YHf2ZrN4 (R-3m), (01-18) surface
functional: PBEsol
vacuum work function: 2.12 eV